Simulation summary

DD-PBE0 on HSE06 geometries predicts that O-site Br in monoclinic hafnium oxide [P2₁/c] (charge 0, spin 1/2, on the O site with 3 Hf at a mean 2.08 Å, about C1 symmetry, nucleus: Hf with 7 O at 2.04 to 2.28 Å, 3.05 Å from the atom with the most spin) (remark: hardly checked against measurements for such a metal; the orbital term is left out, and may be large; the isotropic part lacks core polarization) has an isotropic ¹⁷⁷Hf hyperfine coupling a of -19.6 MHz and an axial ¹⁷⁷Hf hyperfine coupling b (A∥ = a + 2b) of 6.36 MHz.